Computed values

Formula & Case & Theory & Remark & log10 of the rate constant from the adsorbed state in s⁻¹ at 250 °C \\
\hline
OH-terminated amorphous SiO$_{2}$ (4.1 OH nm⁻²) & reaction O-[C4H12NSi]* + Hf(OtBu)4 → O-Hf(OtBu)3* + [C4H12NSi]OtBu (Hf(OtBu)4 = tetrakis(tert-butoxo)hafnium) at a full inhibitor layer of bis(dimethylamino)dimethylsilane (bound by SiMe2(NMe2)2 + H* → SiC4H12N* + C2H7N; 2.1 per nm²), 1.45 nm² slab cell, gas phase at 10 Pa & transition-state theory on HSE06-D3(BJ)//r2SCAN+rVV10 & not checked against measurements; crowded by its periodic images; one patch of a glass that a learned potential made; the slab has a lower form; with estimated vibrations & -20.1 \\